DFT results

1. C8 Ge1 Si7 (P-4m2): WC (remark: doubtful: it includes the strain energy of another functional's geometry) formation energy per atom -0.2 eV atom⁻¹
2. NbV2CN2 (Amm2): r2SCAN formation energy per atom -0.9 eV atom⁻¹
3. O3 Pt1 Sr1 (Imma): HSE06 formation energy per atom -1.5 eV atom⁻¹
4. As1 Ga1 In1 Sb1 (I2_12_12_1): PET-OMAD-S (machine-learned potential) formation energy per atom -0.2 eV atom⁻¹
5. In1 Na1 Se2 (C2): r2SCAN formation energy per atom -1.0 eV atom⁻¹
6. C1 Ga2 Gd6 O1 (Fm-3m): HSE06 formation energy per atom -1.0 eV atom⁻¹
7. S1 Se3 Sn2 (Fmm2): r2SCAN formation energy per atom -0.2 eV atom⁻¹
8. N1 Ni1 Si1 Y1 (P4/nmm): TPSS (remark: doubtful: it includes the strain energy of another functional's geometry) formation energy per atom -1.2 eV atom⁻¹
9. Cs2 Na2 Te4 Ti1 (C222): PBEsol formation energy per atom -0.9 eV atom⁻¹
10. Al1 In2 S2 Te2 (Cm): r2SCAN formation energy per atom -0.6 eV atom⁻¹
11. Al1 As1 Ba2 O6 (Fm-3m): LDA formation energy per atom -2.7 eV atom⁻¹
12. α-NaS: r2SCAN formation energy per atom -1.0 eV atom⁻¹; vs experiment: formation enthalpy = -1.068 eV/atom
13. ZrTi2Mo (P4/mmm): HSE06 formation energy per atom 0.0 eV atom⁻¹
14. Ag1 Ba2 (P-3m1): HSE06 formation energy per atom -0.1 eV atom⁻¹
15. Bi2 O1 Sr4 (I4/mmm): r2SCAN formation energy per atom -1.7 eV atom⁻¹
16. Co6 Ga1 In2 Sc3 (C2/m): r2SCAN formation energy per atom -0.2 eV atom⁻¹
17. OsPt5 (Cmmm): MACE-MPA-0 (machine-learned potential) formation energy per atom 0.1 eV atom⁻¹
18. In1 Sb3 Se4 Te2 (R3m): rVV10 formation energy per atom -0.2 eV atom⁻¹
19. BaSi4O9 (C2): r2SCAN formation energy per atom -3.1 eV atom⁻¹
20. Nb5 O12 Ta1 Zr2 (P1): r2SCAN formation energy per atom -2.9 eV atom⁻¹
21. Au1 Cu2 Y3 (P4/mmm): r2SCAN formation energy per atom -0.5 eV atom⁻¹
22. AgZnAlS3 (Cm): HSE06 formation energy per atom -0.9 eV atom⁻¹
23. TaRu4CN4 (P3m1): HSE06 (remark: doubtful: it includes the strain energy of another functional's geometry) formation energy per atom 0.5 eV atom⁻¹
24. Al1 Li1 O4 Zn2 (I-42m): RPA@r²SCAN formation energy per atom -2.4 eV atom⁻¹